{"formula": "Zn3Ir2Ti3", "sg": "P-62m", "xc": "r2SCAN", "reflectance at 450 nm [%]": 53, "reflectance at 550 nm [%]": 56, "reflectance at 633 nm [%]": 58, "reflectance at 650 nm [%]": 57}
{"formula": "AuPtY", "sg": "Cmcm", "xc": "r2SCAN", "reflectance at 450 nm [%]": 45, "reflectance at 550 nm [%]": 47, "reflectance at 633 nm [%]": 43, "reflectance at 650 nm [%]": 43}
{"formula": "CrTi2Si2", "sg": "P4/mbm", "xc": "r2SCAN", "reflectance at 450 nm [%]": 52, "reflectance at 550 nm [%]": 55, "reflectance at 633 nm [%]": 53, "reflectance at 650 nm [%]": 53}
{"formula": "CuPd4Mo", "sg": "Pmmm", "xc": "r2SCAN", "reflectance at 450 nm [%]": 70, "reflectance at 550 nm [%]": 69, "reflectance at 633 nm [%]": 67, "reflectance at 650 nm [%]": 66}
{"formula": "face-centered cubic thulium", "xc": "r2SCAN", "reflectance at 450 nm [%]": 53, "reflectance at 550 nm [%]": 51, "reflectance at 633 nm [%]": 51, "reflectance at 650 nm [%]": 51}
{"formula": "MnLuSi", "sg": "Pnma", "xc": "r2SCAN", "reflectance at 450 nm [%]": 48, "reflectance at 550 nm [%]": 45, "reflectance at 633 nm [%]": 46, "reflectance at 650 nm [%]": 48}
{"formula": "SmCo2B2", "sg": "I4/mmm", "xc": "r2SCAN", "reflectance at 450 nm [%]": 41, "reflectance at 550 nm [%]": 49, "reflectance at 633 nm [%]": 52, "reflectance at 650 nm [%]": 53}
{"formula": "In4Rh5Y", "sg": "P4/mmm", "xc": "r2SCAN", "reflectance at 450 nm [%]": 46, "reflectance at 550 nm [%]": 47, "reflectance at 633 nm [%]": 50, "reflectance at 650 nm [%]": 50}